{"compound": "hexagonal K5AgS3", "space_group": "P-62m", "system": "on the lattice of K5AgSe3", "method": "PET-MAD-S 1.6 (machine-learned potential)", "lowest Γ-point phonon frequency excluding acoustic modes (imaginary reported as negative) [cm-1]": 54.86}
{"compound": "orthorhombic Pb2SbVO6", "space_group": "Amm2", "system": "-1% uniaxial strain along [010]", "method": "PBEsol", "cell parameter a [Å]": 8.090, "lattice constant b [Å]": 5.570, "unit-cell edge length c [Å]": 5.695, "mass density [g/cm3]": 8.841, "mean nearest-neighbour (NN) spacing [Å]": 2.066, "min. O–1NN distance [Å]": 1.929}
{"compound": "bcc iron", "space_group": "Im-3m", "observed": "C12 141 GPa (α, single crystal), C44 117 GPa (bcc), ordered moment 2.2 μB (bcc, for Fe, 0 K, neutron diffraction), Poisson's ratio 0.28 (α, bcc), longitudinal speed of sound 5.85 km/s (polycrystal, 293 K), transverse speed of sound 3.26 km/s", "method": "PBE", "c12 [GPa]": 152.6, "c44 [GPa]": 97.99, "maximum local spin moment [μB]": 2.160, "Poisson's ratio ν_H in the Hill approximation": 0.313, "aggregate compressional wave velocity V_P [km/s]": 6.147, "polycrystalline transverse sound velocity [km/s]": 3.206}
{"compound": "orthorhombic bismuth tungstate (Bi2WO6)", "space_group": "Cmce", "method": "PBE", "remark": "doubtful", "effective mass of electrons [m₀]": 0.34}